Computed values

r2SCAN on HSE06 geometries gives the (N_C–V_Si) defect complex in 4H-SiC (4H polytype, charge -1, spin 1, on the hexagonal site of C and the quasi-cubic site of Si, about Cs symmetry, nucleus: Si with 4 C at 1.82 to 1.92 Å, 3.67 Å from the atom with the most spin) (remark: the isotropic part lacks core polarization) an isotropic part of the ²⁹Si hyperfine tensor of 11.1 MHz and an A_dip(²⁹Si) (A∥ = A_iso + 2A_dip) of 0.09 MHz.

DD-PBE0 on HSE06 geometries predicts that the (Se_Si–V_Si) defect complex in Si (charge +1, spin 1/2, about Cs symmetry, nucleus: Si with 4 Si at 2.35 to 2.36 Å, 3.83 Å from the atom with the most spin, mean of 2 alike) (remark: the isotropic part lacks core polarization) has an isotropic part of the ²⁹Si hyperfine tensor of -25.5 MHz and an A_dip(²⁹Si) (A∥ = A_iso + 2A_dip) of -4.83 MHz.

HSE06 gives C on Si's site next to Ge on Si's site in alpha-quartz SiO2 (space group P3221) (charge +1, spin 1/2, about C1 symmetry, nucleus: Si with 4 O at 1.61 to 1.62 Å, 4.17 Å from the atom with the most spin) (remark: the isotropic part lacks core polarization) an isotropic part of the ²⁹Si hyperfine tensor of 1.08 MHz and an A_dip(²⁹Si) (A∥ = A_iso + 2A_dip) of -0.18 MHz.

DD-PBE0 on HSE06 geometries predicts that an Y_Si center in β-Si₃N₄ (space group P6₃/m, No. 176) (charge -2, spin 1/2, about Cs symmetry, nucleus: Si with 4 N at 1.70 to 1.74 Å, 5.29 Å from the atom with the most spin, mean of 2 alike) (remark: this charge is never the stable one; the isotropic part lacks core polarization) has an isotropic part of the ²⁹Si hyperfine tensor of -9.50 MHz and an A_dip(²⁹Si) (A∥ = A_iso + 2A_dip) of -0.76 MHz.

HSE06 predicts that Al on Si's site in Si2N2O (space group Cmc21) (charge +1, spin 1, about C1 symmetry, nucleus: Si with 1 O at 1.60 Å and 3 N at 1.70 to 1.77 Å, 1.77 Å from the atom with the most spin, mean of 2 alike) (remark: the isotropic part lacks core polarization) has an isotropic part of the ²⁹Si hyperfine tensor of 12.1 MHz and an A_dip(²⁹Si) (A∥ = A_iso + 2A_dip) of -0.17 MHz.